Computed values

formula, space group, method, elastic constant C33 [GPa], elastic constant C44 [GPa], Poisson's ratio (Hill average)
CsNa2AgO2, "I4/mmm, tetragonal", DFT (PBEsol), 63.91, 2.54, 0.382